Simulation summary

Task: estimate the r²SCAN+SOC result for neutral V_{Cu} (next to 4 Ag and 8 Cu) in AgCu3 [P4/mmm] (32-atom supercell, Cu-rich conditions).
Answer: formation energy 0.86 eV

Q: What does PBEsol give for neutral Ga_{Mg} in Ba2Mg2Ga [C2/c] (supercell size: 40 atoms, reference: pure elements) (remark: doubtful: it relaxed to a cell whose proportions differ from the given one's by over 8%)?
A: The formation energy is -0.63 eV.

Task: estimate the LDA result for neutral Al_{As} (site 2 of 6) in InGaAl4As6 [P3m1] (supercell size: 48 atoms, reference: pure elements) (remark: doubtful: it includes the strain energy of another functional's geometry).
Answer: formation energy 3.18 eV

Q: What does PET-OMat-S (machine-learned potential) give for neutral H_{i} in Nb2CN [P3m1] (supercell size: 32 atoms, reference: pure elements)?
A: The formation energy is 1.31 eV.

Task: estimate the PBEsol result for neutral V_{Co} (site 3 of 4) in ordered CoGe0.5Si0.5 [R3] (supercell size: 32 atoms, reference: pure elements).
Answer: formation energy 1.30 eV

Q: What does r²SCAN+SOC give for neutral Pt_{Ir} in Ir2Co2PtAl5 [C2/m] (supercell size: 30 atoms, reference: pure elements) (remark: doubtful: it includes the strain energy of another functional's geometry)?
A: The formation energy is 0.01 eV.

Q: What does HSE06 give for a neutral Se vacancy (site 1 of 4) in TaW2MoSe8 [P-6m2] (36-atom cell, from the pure elements) (remark: doubtful: it includes the strain energy of another functional's geometry)?
A: The formation energy is 3.25 eV.

Task: estimate the SevenNet-0 (machine-learned potential) result for neutral V_{N} (site 1 of 3) in HfNb5C3N3 [P3m1] (supercell size: 48 atoms, reference: pure elements).
Answer: formation energy 1.43 eV

Q: What does PBEsol give for neutral Ge_{Pd} (site 2 of 4) in Zr2Pd9Ge [P4/mmm] (supercell size: 24 atoms, reference: pure elements)?
A: The formation energy is 1.67 eV.

Task: estimate the PBEsol result for neutral V_{Na} (site 2 of 2) in Na2MnSnSe4 [I-4] (supercell size: 32 atoms, reference: pure elements).
Answer: formation energy 2.26 eV

Task: estimate the PET-OMAD-S (machine-learned potential) result for neutral V_{Ti} in TiCuAl6 [Cmmm] (supercell size: 32 atoms, reference: pure elements).
Answer: formation energy 2.42 eV

Task: estimate the r²SCAN result for neutral Al_{P} (next to 2 Al and 2 Ga) in Ga4AlP4As [I-4m2] (supercell size: 50 atoms, reference: pure elements).
Answer: formation energy 4.01 eV